DFT results

beta-Gd2B4O9 by r²SCAN with the gap of HSE06, with independent particles -> extinction coefficient k of the film at 193 nm 0.00, film RI at 193 nm 1.93
double perovskite PtNiLa2O6 by r²SCAN with the gap of HSE06, with independent particles -> extinction coefficient k of the film at 193 nm 0.81, film RI at 193 nm 2.32, thickness for OD 3 at 193 nm 129 nm
Ca3Ga2Sn2 (space group Immm) by r²SCAN, with independent particles -> extinction coefficient k of the film at 193 nm 2.08, film RI at 193 nm 1.03